Computed values

We ran MACE-MPA-0 (machine-learned potential) on Co1 Pd1 Ti4 [P4/mmm] (remark: doubtful: it relaxed to a cell whose proportions differ from the given one's by over 8%) and found that its energy of formation is -0.4 eV/atom.

We ran DFT-PBEsol on Au(Ru) (site 2 of 3) in Co6 Cu5 Ru3 [P3m1] (with 16.7% gold) (remark: doubtful) and found that its lattice constant a is 2.568 Å, its lattice constant c is 28.61 Å, its mean distance from the doped site to its 12 nearest neighbours is 2.666 Å and its change in volume per atom is 1.359 %.

When Ag(Mg) in ordered CaMg0.5Zn1.5 [P63/mmc] (1 out of 6) is calculated with DFT-HSE06, the substitution energy is -0.3 eV.

When neutral V(Pt) (site 2 of 2) in Pt3 Ru1 Y4 [P4/mmm] (supercell size: 32 atoms, reference: pure elements) is calculated with DFT-PBEsol, the defect formation energy is 2.2 eV.

When the (110) surface of NaLi2Sb [Fm-3m] (16.7 Å film) is calculated with DFT-r2SCAN, the theoretical smallest direct gap is 1.264 eV.

When Zn substituting for Fe (site 4 of 5) in Fe5Co3B4 [Cm] (1 in 15) is calculated with MS1 (remark: doubtful: it includes the strain energy of another functional's geometry), the substitution energy is 0.9 eV.

When Al1 Y1 (001) [Cmcm] (8.8 Å thick) is calculated with rev-vdW-DF2, the density of states within about 0.2 eV of the Fermi level is 0.793 states/eV per atom.

We ran SevenNet-l3i5 (machine-learned potential) on neutral Ru(i) in Ru (supercell size: 36 atoms, reference: pure elements) and found that its defect formation energy is 7.5 eV.